First-principles data

crystal & space group & method & gallium 4s occupation number per atom & occupied Ga 4s band center relative to the valence band maximum [eV] & gallium 4p occupation number per atom & bromine 4p occupation number per atom & occupied Br 4p band center relative to the valence band maximum [eV] \\
\hline
Tl$_2$InGaBr$_4$ & P2/m & r²SCAN+rVV10 & 1.9 & -3.90 & 0.9 & 5.3 & -3.00 \\